First-principles data

Crystal & Symmetry & Method & Result \\
\hline
orthorhombic NpHgCsS3 & Cmcm & r²SCAN+rVV10 & local magnetic moment on Np 3.69 Bohr magnetons \\
trigonal PuZnKCl6 & P-31c & r²SCAN+rVV10 & local magnetic moment on Pu 4.71 Bohr magnetons \\
Ba2FeAs2O6 & C2/m & r²SCAN+U & local magnetic moment on Fe 3.44 Bohr magnetons \\
CsLiNpBr6 & P-31c & r²SCAN+U & local magnetic moment on Np 2.99 Bohr magnetons \\